Computed values

crystal; symmetry; method; remark; enthalpy of formation [eV atom⁻¹]
B2 Co1 Pd3; Fmm2, no. 42; optB86b-vdW; doubtful: it includes the strain energy of another functional's geometry; -0.03
Ag1 K2 Te4 V1; Fddd, no. 70; AM05; -; -0.53